Computed values

formula & space group & system & method & result & measured \\
\hline
MgZnTe2 & P3m1 & - & DFT (PBE) & density 4.479 g/cm³; mean distance to the nearest neighbour 2.724 Å; lattice constant a 4.474 Å; lattice constant c 14.75 Å; mean distance from the Te site to its 4 nearest neighbours 2.749 Å & - \\
Sn2SrSi2 & No. 164 & - & DFT (PBEsol) & density 4.873 g/cm³; mean distance to the nearest neighbour 2.783 Å; lattice constant a 4.703 Å; lattice constant c 6.781 Å; mean distance from the Sn site to its 4 nearest neighbours 2.749 Å & - \\
elpasolite Cs2LiYCl6 & Fm-3m & -1% biaxial strain in the (110) plane & DFT (PBE) & density 3.232 g/cm³; mean distance to the nearest neighbour 2.848 Å; shortest distance from Y to its first shell of neighbours 2.641 Å; longest distance from Y to its first shell of neighbours 2.643 Å; strain normal to the (110) plane 0.757 % & unstrained Cs2LiYCl6 (Fm-3m): density = 3.31 g/cm³ \\
HgMg3Te4 & No. 215 & external pressure of 2 GPa & DFT (PBEsol) & density 5.070 g/cm³; mean distance to the nearest neighbour 2.746 Å; mean distance from the Mg site to its 4 nearest neighbours 2.740 Å & - \\
WNaO2 & No. 166 & - & r2SCAN meta-GGA & density 9.660 g/cm³; mean distance to the nearest neighbour 2.178 Å; lattice constant a 2.812 Å; lattice constant c 17.99 Å; mean distance from the W site to its 6 nearest neighbours 2.145 Å & - \\
Ge2InGa3S8 & No. 21 & - & DFT (PBE) & density 4.322 g/cm³; mean distance to the nearest neighbour 2.463 Å; lattice constant a 7.453 Å; lattice constant b 10.02 Å; lattice constant c 7.468 Å; mean distance from the In site to its 6 nearest neighbours 2.649 Å & - \\
ReSSe & No. 186 & - & PBE+D3(BJ) & density 9.229 g/cm³; mean distance to the nearest neighbour 2.435 Å; lattice constant a 3.133 Å; lattice constant c 12.59 Å; mean distance from the Re site to its 6 nearest neighbours 2.470 Å & - \\
SrPbRu2O6 & Pmma & Pmma order with 33% unlike pairs & DFT (PBE) & density 7.854 g/cm³; mean distance to the nearest neighbour 2.108 Å; lattice constant a 5.588 Å; lattice constant b 7.904 Å; lattice constant c 5.677 Å & - \\